Simulation summary

DFT-PBEsol predicts that GaIn11La2Li2 (space group Fmm2) has an avg. distance from Ga to its 12 NNs of 3.186 Å.